Simulation summary

* amorphous Si3N4 with 4.3 NH2 and 4.3 NH per nm², surface N atom (bonded to 2 H and Si, and to Ga of the adsorbate; 0.9 Å below the adsorbate-free surface's top heavy atom) beside intact adsorbed GaMe3, coverage 0.86 per nm²: HSE06 ΔSCF on r²SCAN+rVV10 geometries (remark: its lab check passed, but had no case like this; one small patch, and a learned potential made the glass; the surface is metastable, as it has a lower form) N 1s binding energy (referenced to the vacuum level of the adsorbate-free surface, calibrated to one measured line) 403.06 eV, N 1s relative binding energy (substrate line set to zero) 1.99 eV